Computed values

r2SCAN meta-GGA run on Fe3Co2 [P4/mmm] finished: NN Fe–Co separation = 2.45 Å, shortest Fe–Fe bond length = 2.48 Å
r2SCAN meta-GGA run on Au4Al [I4/m] finished: NN Au–Al separation = 2.64 Å